| Compound | Space group | System | Theory | Remark | Result |
|---|---|---|---|---|---|
| NbW2 intermetallic | I4/mmm | (001) facet, 14.5 Å slab | GGA-PBE | - | mean distance to the nearest neighbour 2.723 Å; distance between the film's outermost nuclei 12.56 Å; shortest distance between two atoms 2.678 Å |
| NiCu | C2/m | (100) surface, 6.2 Å film | GGA-PBEsol | - | mean distance to the nearest neighbour 2.395 Å; distance between the film's outermost nuclei 4.907 Å; shortest distance between two atoms 2.340 Å |
| ruthenium iridium silicide (RuIrSi4) | R-3m | (11-20) facet, 7.6 Å slab | GGA-PBEsol | - | mean distance to the nearest neighbour 2.397 Å; distance between the film's outermost nuclei 6.120 Å; shortest distance between two atoms 2.360 Å |
| Li2GeO3 | Cmc21 | (100) surface, 14.4 Å film | GGA-PBEsol | - | mean distance to the nearest neighbour 1.800 Å; distance between the film's outermost nuclei 12.71 Å; shortest distance between two atoms 1.716 Å |
| molybdenum chromium silicide (MoCrSi2) | P21 | (001) facet, 9.4 Å slab | GGA-PBEsol | - | mean distance to the nearest neighbour 2.400 Å; distance between the film's outermost nuclei 7.733 Å; shortest distance between two atoms 2.353 Å |
| AgTiGe | P-62m | (10-10) surface, 11.7 Å film | GGA-PBE | - | mean distance to the nearest neighbour 2.609 Å; distance between the film's outermost nuclei 9.948 Å; shortest distance between two atoms 2.522 Å |
| TaCo2Al intermetallic | P4/mmm | (110) facet, 3.9 Å slab | GGA-PBEsol | - | mean distance to the nearest neighbour 2.454 Å; distance between the film's outermost nuclei 2.253 Å; shortest distance between two atoms 2.435 Å |
| Co2CuAl intermetallic | - | (001) slab, thickness t ≈ 8 Å (ordered-cell indices), Ti substitution at the outermost Al sites | GGA-PBEsol | - | mean distance to the nearest neighbour 2.388 Å; height between the outermost atoms 6.631 Å; distance from a replaced site to the nearest atom of the rest of the film 2.331 Å |
| WCrGe2Si2 | Amm2 | (010) facet, 6.9 Å slab | GGA-PBE | doubtful | mean distance to the nearest neighbour 2.513 Å; distance between the film's outermost nuclei 5.064 Å; shortest distance between two atoms 2.415 Å |
| Sb4Ga2Se6Te3 | Cm | freestanding sheet, 2 monolayers | PBE+D3(BJ) | - | mean distance to the nearest neighbour 2.707 Å; height between the outermost atoms 17.10 Å; mean spacing of the layers 9.665 Å |
| Ga3AlP3As | R3m | (11-20) facet, 5.8 Å slab | GGA-PBEsol | - | mean distance to the nearest neighbour 2.352 Å; distance between the film's outermost nuclei 4.531 Å; shortest distance between two atoms 2.320 Å |
| In2AlAs2Sb | Imm2 | (100) facet, 4.3 Å slab | r²SCAN | - | mean distance to the nearest neighbour 2.539 Å; distance between the film's outermost nuclei 3.016 Å; shortest distance between two atoms 2.391 Å |